DFT results

r²SCAN predicts that trigonal BaLaAg₂Sb₂ (P-3m1) (on the lattice of BaLaPd2Sb2) has a mean distance to the nearest neighbour of 2.922 Å and a mean distance from the Ag site to its 3 nearest neighbours of 2.675 Å.
GGA-PBEsol gives orthorhombic Ba₄InGa₅Si₂ (Imm2) (remark: doubtful: the cell and its end members may not have kept one structure) an energy of mixing from Ba2Ga3Si and Ba2In3Si in the P-6m2 structure of 7.319 meV/atom.
GGA-PBEsol predicts that orthorhombic NiInSn (Ima2) has an energy of formation of -0.2 eV per atom.
LDA predicts that rhombohedral CsKBr₂ (R-3m) (at 3 GPa) has a calculated band gap of 4.5 eV.
GGA-PBEsol predicts that B2 TiCo (Pm-3m) (+2.25% shear strain between [001] and [110]) (remark: without LO-TO splitting) has a top optical phonon of 240 cm⁻¹.
r²SCAN gives HP-Bi2O3 (P31c) (-1.6% biaxial strain in the (0001) plane) a strain normal to the (0001) plane of 0.321 %.
SOGGA predicts that akimotoite (MgSiO3) (R-3) has a calculated band gap of 6.0 eV. As measured, MgSiO3 (enstatite, Pbca) has a band gap of 8.8 eV (300 K, normal-incidence specular reflectance).
GFN1-xTB (tight binding) predicts that trigonal Ti₆O (P-31m) (-1% biaxial strain in the (11-20) plane) (remark: without LO-TO splitting) has a top optical phonon of 321 cm⁻¹.